Computed values

Compound & Space group & Case & Method & Remark & Result \\
\hline
Cu$_{3}$AgZn$_{2}$Ge$_{2}$Se$_{8}$ & C2 & - & DFT-r2SCAN & - & mixing enthalpy with respect to I$\bar{4}$2m Ag$_{2}$ZnGeSe$_{4}$ and I$\bar{4}$2m Cu$_{2}$ZnGeSe$_{4}$ 7.857 meV per atom \\
VPt$_{2}$S$_{4}$Te$_{2}$ & C2/m & - & HISS & doubtful & DOS within ~0.2 eV of E$_{F}$ 0.202 states/eV per atom; spin polarization ratio near the Fermi energy 9.65 % \\
Li3Ag2Cu & Amm2 & - & DFT-PBEsol & - & DOS within ~0.4 eV of E$_{F}$ 0.310 states/eV per atom \\
Pt7Cu5 & P4mm & Ag substituting for Cu (site 3 of 5), 10% Ag & OFR2 & - & DOS within ~0.4 eV of E$_{F}$ 1.021 states/eV per atom \\
SrPdZnGe2 & I-4m2 & (100) surface, 8.5 Å film & DFT-r2SCAN & - & avg. NN distance r$_{NN}$ 2.639 angstrom; film thickness measured between the outermost atomic centers 6.898 angstrom; shortest interatomic contact 2.480 angstrom \\
Ge$_{3}$Se$_{4}$(110) surface & C2/m & t$_{film}$ = 3.6 Å & DFT-r2SCAN & - & E$_{surf}$ 0.27 J/m2 \\
Nb$_{3}$Ru & - & film, in (010) orientation,, slab thickness ca. 9 Å, Miller indices {110} referred to the underlying cubic lattice & DFT-HSE06 & - & theoretical bandgap 0.00 eV \\
KBr$_{2}$ & C2/m & - & DFT-PBEsol & - & mean Br NN distance 2.743 angstrom \\
Nb$_{2}$NiAl$_{3}$(10$\bar{1}$0) surface & P6$_{3}$/mmc & t$_{film}$ = 4.4 Å & DFT-PBEsol & - & vacuum work function 4.16 eV \\
TaMo$_{3}$W$_{2}$Al$_{2}$ & I4mm & - & DFT-PBEsol & - & atomic volume 15.6 Å^3/atom \\
HfCrFeAl & F$\bar{4}$3m & substitutional Ni impurity at the Fe site (NiFe), 1/8 substitution & DFT-r2SCAN & doubtful & total magnetization of the cell 26 μB; largest atomic spin magnetic moment 3.351 μB \\
hexagonal Li3Sb & P63/mmc & neutral Li vacancy (11-fold site), under +2.4% of biaxial strain in the (0001) plane, 24-atom cell & SCAN & doubtful & total magnetization of the cell 0.250 μB; largest atomic spin magnetic moment 0.019 μB \\